Calculated properties

At the r2SCAN meta-GGA level, Zr2Fe3Ir (space group #166) shows a shear modulus of elasticity of 83 GPa and an E of 213 GPa.